ordered Mg0.5Zn0.5O (P3m1), +0.5% biaxial strain in the (0001) plane by optB88-vdW (remark: without LO-TO splitting) -> ω_max(Γ) 532 cm^-1
CdI2-type platinum diselenide, -2% biaxial strain in the (0001) plane by optB88-vdW (remark: doubtful: it relaxed to a cell whose proportions differ from the given one's by over 8%; without LO-TO splitting) -> ω_max(Γ) 221 cm^-1